First-principles data

crystal  symmetry  case  functional  remark  result  experiment
Zn₇S₂Te₅  R3m  neutral Te-on-Zn antisite (site 7 of 7), 42-atom host supercell  BEEF-vdW  -  calculated largest energy gap near the Fermi level 0.447 eV; calculated gap between the highest occupied and lowest unoccupied levels 0.447 eV  -
GaAg₄Au  Amm2  neutral missing Ag atom (site 3 of 4), pure-element reservoirs, 36-atom supercell  r2SCAN  -  formation energy E_f 0.57 eV  -
BaSiSe3  C2/m  (001) surface, 5.3 Å film  vdW-DF3-opt1  -  E_vac − E_CBM 2.79 eV  -
Pd5ZnBi  P4/mmm  P substituting for Bi, 1 in 4  PBEsol  -  substitution energy -0.23 eV  -
Pt3In8Ga  Pm-3m  neutral Ga-on-Pt antisite, 24-atom cell, from the pure elements  HSE06  doubtful: it includes the strain energy of another functional's geometry  formation energy E_f 2.03 eV  -
Ga₃AuLa₃Ge₂  P31m  Zn incorporated on the Au sublattice, 1 out of 6  PBEsol  -  substitution energy 0.61 eV  -
chalcopyrite AlAgTe₂  -  Sc incorporated on the Ag sublattice, 1 out of 10  r2SCAN  -  a-axis length 6.402 angstrom; c lattice constant 12.15 angstrom; mean dopant–neighbour distance over the 4 closest atoms 2.867 angstrom; relative variation of the volume per atom 1.278 %  -
AgInSn  F-43m  -  PBEsol  -  formation energy -0.03 eV per atom  -
Zn₄Ni₄AuPd₇  Amm2  intermediate pair configuration  PBEsol  -  minimum Au–Au separation 4.216 angstrom  -
HfZrSe2Te2  Pm  sheet, 2 layers  MVS  -  E_vac − E_CBM 5.06 eV  -
WCaO₄  I4₁/a  Zr incorporated on the Ca sublattice, 25% Zr doping  DD-r²SCANH  doubtful: the moment doesn't fit the electron count, so bands are partly filled on this k-mesh  calculated largest energy gap near the Fermi level 2.941 eV; calculated gap between the highest occupied and lowest unoccupied levels 0.000 eV; net spin magnetic moment per cell 1.5 μ_B; largest single-site spin moment (m_max) 0.780 μ_B  -
AuKRbSb  P2₁/m  neutral Au-on-K antisite, pure-element reservoirs, 32-atom supercell  r2SCAN  -  formation energy E_f 0.93 eV  -
Ti2Hf2MoC5  R-3m  Zr substituting for Hf, 1 in 8  r²SCAN+SOC  -  DOS within ~0.4 eV of EF 0.226 states/eV per atom  -
orthorhombic CuGeO₃  Pmma  Pd incorporated on the Ge sublattice, 12.5% Pd doping  rVV10  not the ground state  net spin magnetic moment per cell 4 μ_B; largest single-site spin moment (m_max) 0.608 μ_B  -
TiZr₃N₄  C2/m  O incorporated on the N sublattice (next to 2 Ti and 4 Zr), 25% O doping  HSE06  -  DOS within ~0.4 eV of EF 0.310 states/eV per atom  -
LiLuTe2  P-3m1  neutral H interstitial, 36-atom cell, from the pure elements  r²SCAN+rVV10  -  formation energy E_f 1.49 eV  -
NiRhBa₂  R3m  (112̄0) facet, 4.2 Å thick film  HSE06  doubtful: it includes the strain energy of another functional's geometry  specific surface energy 0.40 J/m²  -
PtSbTe  P213  (001) surface, 13.1 Å film  r2SCAN  -  calculated bandgap 0.00 eV  -
SnBaS₃  Pnma  (001) facet, 14.5 Å thick film  HSE06  -  calculated bandgap 1.94 eV  -
AlCo₃Sc₂  R3̄m  Si incorporated on the Al sublattice, 1 out of 4  PBEsol  -  substitution energy -1.27 eV  -
ZnNi₂Sc₂  Immm  (010) facet, 7.7 Å thick film  PBEsol  -  specific surface energy 1.93 J/m²  -
2H-CuYO₂  P6₃/mmc  Au incorporated on the Cu sublattice, 1 out of 8  HSE06  -  calculated largest energy gap near the Fermi level 3.813 eV; calculated gap between the highest occupied and lowest unoccupied levels 3.813 eV  undoped CuYO2 (phase not stated): optical gap = 3.5 eV
Zr2Sn3Se10  C2/m  sheet, 1 layer  rVV10  -  formation energy -0.58 eV per atom  -
Sc4ZrAg5  P4/mmm  (110) surface, 9.5 Å film  r²SCAN+D3(BJ)-ATM  -  DOS within ~0.2 eV of EF 0.953 states/eV per atom  -